Calculated properties

Task: estimate the GGA-PBE result for PbGe2Si3C6 in P31m.
Answer: mixing energy relative to GeSiC2 and PbSiC2 in the P3m1 structure -6.907 meV/atom and orientationally averaged effective hole mass (harmonic average) 0.521 m_e